Computed values

Crystal, Space group, Case, Functional, Remark, Surface energy γ [J m-2]
CaRhSi2, Cmcm, (110) surface, r²SCAN, -, 1.13
In11S16, P-4m2, (001) surface, r²SCAN, -, 0.27
TaTc, Pm-3m, (211) surface, r²SCAN, -, 3.42
(1 1 0) Zr8Al surface, I4/mmm, -, r²SCAN, -, 1.70
(0 1 1) K2BeSe2 surface, Ibam, -, r²SCAN, -, 0.28
(2 2 1) Si2ON2 surface, Cmc21, -, GGA-PBEsol, may be polar, 2.45
(0 0 1) Pd5Te2 surface, C2/m, -, r²SCAN, -, 0.75
(1 0 0) Y3Pd2Zn9 surface, Immm, -, r²SCAN, -, 1.32